Computed values

Cs2NaTmCl6 (space group Fm-3m) / DFT (r2SCAN) / enthalpy of formation: -2.48 eV per atom
Sc2TeO6 (space group P4_2/mnm) / DFT (r2SCAN) / bulk elastic modulus: 189 GPa
V2SiO5 (space group I41/amd), (001) surface / DFT (r2SCAN) / valence band maximum below the vacuum level: 4.67 eV
Cu2HgO4 (space group C2/m) / r²SCAN with the gap of HSE06, with independent particles / imaginary refractive index k of the film at 248 nm: 1.45 / real part of the film's complex refractive index at 248 nm: 1.94
Sc3RhZn2 (space group Cmmm) / DFT (r2SCAN) / ρ: 5.73 g cm⁻³ / energy relative to competing phases: 11 meV per atom / cohesive energy Ec: 4.03 eV per atom / DOS(EF): 0.58 per eV per atom
antifluorite Rb2O (space group Fm-3m) / HSE06, on the structure from r²SCAN+rVV10 / ε∞ (HSE06): 2.97
Na3SbO4 (space group P2/c) / Boltzmann equation in r²SCAN+rVV10 / relative coherence contribution to the lattice thermal conductivity at 300 K (BTE, r2SCAN): 9.36 % / κL,max/κL,min at 300 K (r2SCAN, BTE): 1.56 / lowest principal lattice thermal conductivity at 300 K from the phonon Boltzmann equation with r2SCAN force constants: 3.05 W m-1 K-1 / mean relative spectral width of the phonon modes at 300 K from Boltzmann transport theory at the r²SCAN level: 2.39 % / isotropically averaged lattice contribution to the thermal conductivity at 300 K (vdW-corrected r2SCAN): 3.92 W m-1 K-1
chalcopyrite BeSiAs2 (space group I-42d) / HSE06 with spin-orbit coupling where it matters, at 300 K / m*_DOS,e (HSE06): 0.94 m₀